First-principles data

When $\mathrm{C_{i}}$ migration in hafnium (Hf) (space group P6$_3$/mmc) (fastest diffusion direction, nearly isotropic, p(CH$_4$) = p(H$_2$) = 1 bar, assuming a dilute solution and no compound formation) is calculated with PBEsol + harmonic transition-state theory on rescaled r2SCAN geometries and vibrations (remark: the same calculation in r2SCAN missed its lab check on diffusivities; beyond the dilute limit, so only a formal value), the log10 P (permeability in atoms/m/s, T = 100 °C) is 4.1, the log10 P (permeability in atoms/m/s, T = 400 °C) is 14.8 and the log10 P (permeability in atoms/m/s, T = 800 °C) is 20.1.
We ran PBEsol + harmonic transition-state theory on rescaled r2SCAN geometries and vibrations on $\mathrm{N_{i}}$ migration in tantalum (Ta) (space group Im-3m) (exposed to NH$_3$ and H$_2$ at 1 bar each, extrapolated from infinite dilution, ignoring compound formation) (remark: the same calculation in r2SCAN missed its lab check on diffusivities; beyond the dilute limit, so only a formal value) and found that its log10 P (permeability in atoms/m/s, T = 100 °C) is 28.5, its log10 P (permeability in atoms/m/s, T = 400 °C) is 26.4 and its log10 P (permeability in atoms/m/s, T = 800 °C) is 25.7.
When $\mathrm{Ar_{i}}$ migration in ruthenium (Ru) (space group P6$_3$/mmc) (highest value over in-plane directions of (001), 1 bar of Ar, hypothetical dilute solution without any compound forming) is calculated with PBEsol + harmonic transition-state theory on rescaled r2SCAN geometries and vibrations (remark: not checked against measurements; the small cell strains the interstitial, raising its energy; the small cell strains the saddle, raising its energy), the log10 P (permeability in atoms/m/s, T = 100 °C) is -183.5, the log10 P (permeability in atoms/m/s, T = 400 °C) is -94.9 and the log10 P (permeability in atoms/m/s, T = 800 °C) is -53.8.
We ran r2SCAN+rVV10 + harmonic transition-state theory on rescaled r2SCAN geometries and vibrations on $\mathrm{Cl_{i}}$ migration in niobium (Nb) (space group Im-3m) (at 1 bar Cl$_2$, assuming a dilute solution and no compound formation) (remark: not checked against measurements) and found that its log10 P (permeability in atoms/m/s, T = 100 °C) is -4.6, its log10 P (permeability in atoms/m/s, T = 400 °C) is 5.2 and its log10 P (permeability in atoms/m/s, T = 800 °C) is 9.9.
When $\mathrm{B_{i}}$ migration in gold (Au) (space group Fm-3m) (exposed to B$_2$H$_6$ and H$_2$ at 1 bar each, extrapolated from infinite dilution, ignoring compound formation) is calculated with r2SCAN + harmonic transition-state theory (remark: this method missed its lab check on diffusivities), the log10 P (permeability in atoms/m/s, T = 100 °C) is -5.1, the log10 P (permeability in atoms/m/s, T = 400 °C) is 9.7 and the log10 P (permeability in atoms/m/s, T = 800 °C) is 16.7.
We ran PBEsol + harmonic transition-state theory on rescaled RPBE geometries and vibrations on $\mathrm{B_{i}}$ migration in nickel (Ni) (space group Fm-3m) (ferromagnetic state, at 1 bar B$_2$H$_6$ and 1 bar H$_2$, dilute-solution approximation, ignoring compound formation) (remark: the same calculation in RPBE missed its lab check on diffusivities; beyond the dilute limit, so only a formal value) and found that its log10 P (permeability in atoms/m/s, T = 100 °C) is 7.6, its log10 P (permeability in atoms/m/s, T = 400 °C) is 16.9 and its log10 P (permeability in atoms/m/s, T = 800 °C) is 21.3.
We ran r2SCAN+rVV10 + harmonic transition-state theory on rescaled r2SCAN geometries and vibrations on $\mathrm{O_{i}}$ migration in ditungsten carbide (W$_2$C) (space group P-31m) (fast-diffusion direction, which lies in the (001) plane, H$_2$O/H$_2$ atmosphere at 1 bar per gas, dilute-limit model excluding compound formation) (remark: not checked against measurements) and found that its log10 P (permeability in atoms/m/s, T = 100 °C) is -17.5, its log10 P (permeability in atoms/m/s, T = 400 °C) is -0.9 and its log10 P (permeability in atoms/m/s, T = 800 °C) is 6.9.
When $\mathrm{He_{i}}$ migration in Ti$_2$AlC (space group P6$_3$/mmc) (highest value over in-plane directions of (001), 1 bar of He, hypothetical dilute solution without any compound forming) is calculated with r2SCAN + harmonic transition-state theory (remark: not checked against measurements), the log10 P (permeability in atoms/m/s, T = 100 °C) is -23.7, the log10 P (permeability in atoms/m/s, T = 400 °C) is -6.0 and the log10 P (permeability in atoms/m/s, T = 800 °C) is 2.3.
When He migration by the interstitial mechanism in Ni3Al (space group Pm-3m) (under 1 bar of He, as if the solution stayed dilute and no compound formed) is calculated with r2SCAN+rVV10 + harmonic transition-state theory on rescaled r2SCAN geometries and vibrations (remark: not checked against measurements; run without spin, though r2SCAN would give the crystal moments), the log10 P (permeability in atoms/m/s, T = 100 °C) is -51.4, the log10 P (permeability in atoms/m/s, T = 400 °C) is -20.8 and the log10 P (permeability in atoms/m/s, T = 800 °C) is -6.6.
When $\mathrm{Cl_{i}}$ migration in iridium oxide (IrO$_2$) (space group P4$_2$/mnm) (Cl on the O site with that atom kicked out in the ground state, along the fastest diffusion direction, [001], HCl and H$_2$ at 1 bar each, assuming a dilute solution and no compound formation) is calculated with r2SCAN+rVV10 + harmonic transition-state theory on rescaled r2SCAN geometries and vibrations (remark: not checked against measurements; one saddle of the network is mostly a move of host atoms, with an assumed prefactor; an unconverged hop may be higher; a lower path may have been missed; reaching this path from the most stable site may cost more), the log10 P (permeability in atoms/m/s, T = 100 °C) is -84.0, the log10 P (permeability in atoms/m/s, T = 400 °C) is -39.0 and the log10 P (permeability in atoms/m/s, T = 800 °C) is -18.1.
We ran r2SCAN + harmonic transition-state theory on $\mathrm{Br_{i}}$ migration in platinum (Pt) (space group Fm-3m) (exposed to HBr and H$_2$ at 1 bar each, extrapolated from infinite dilution, ignoring compound formation) (remark: not checked against measurements; run without spin, though r2SCAN would give the crystal moments; the small cell strains the interstitial, raising its energy; the small cell strains the saddle, raising its energy) and found that its log10 P (permeability in atoms/m/s, T = 100 °C) is -88.3, its log10 P (permeability in atoms/m/s, T = 400 °C) is -41.4 and its log10 P (permeability in atoms/m/s, T = 800 °C) is -19.5.